First-principles data

low-density non-crystalline InGaZnO₄ (mass density 5.53 g/cm³), Ga atom (bonded to 5 O at 1.87 to 2.14 Å), defect-free, quenched sample 7 by r2SCAN with semicore states (remark: such values missed their lab check; a learned potential made the glass) → C_Q(⁷¹Ga) -20.5 MHz